Simulation summary

## La3Au2Sn4 (space group C2/m)
r²SCAN results
elastic Debye temperature θD: 215.2 K

## tetragonal VS (vanadium monosulfide) (space group I4_1md, no. 109)
GGA-PBEsol results
elastic Debye temperature θD: 663.5 K

## tetragonal Sr2SH2 (space group I4/mmm, no. 139)
GGA-PBEsol results
elastic Debye temperature θD: 314.9 K

## orthorhombic Pd2P (space group Cmc2_1, no. 36)
r²SCAN results
elastic Debye temperature θD: 257.8 K

## tetragonal ZrTiPt2Si2 (space group P-4m2, no. 115)
r²SCAN results
elastic Debye temperature θD: 362.1 K

## MgLa3N (space group Pmmm)
GGA-PBEsol results
elastic Debye temperature θD: 217.5 K

## FeCo7 (space group Fmmm)
MEAM (force field) results
elastic Debye temperature θD: 454.3 K

## orthorhombic Y2RuNiGe4 (space group Amm2, no. 38)
GGA-PBEsol results
elastic Debye temperature θD: 263.1 K

## trigonal Cd3Mg3S2Te4 (space group P3m1, no. 156)
GGA-PBEsol results
elastic Debye temperature θD: 184.2 K

## tetragonal CdCu2I4 (space group I-42m, no. 121)
r²SCAN results
elastic Debye temperature θD: 140.1 K

## tetragonal SrGeS2 (space group P4/mmm, no. 123)
GGA-PBEsol results
elastic Debye temperature θD: 339.8 K

## tetragonal Rb2TeO4 (rubidium tellurate) (space group I4/mmm, no. 139)
r²SCAN results
elastic Debye temperature θD: 349.3 K

## Cs2FeF5 (space group P4/mmm)
PET-OMat-S (machine-learned potential) results
elastic Debye temperature θD: 202.6 K

## monoclinic CuRu4Ni3 (space group P2/m, no. 10)
HSE results
elastic Debye temperature θD: 471.6 K

## orthorhombic Cr2Fe (space group Cmcm, no. 63)
PET-OMat-S (machine-learned potential) results
elastic Debye temperature θD: 522.6 K

## orthorhombic La2HfSn2 (space group Immm, no. 71)
r²SCAN results
elastic Debye temperature θD: 243.0 K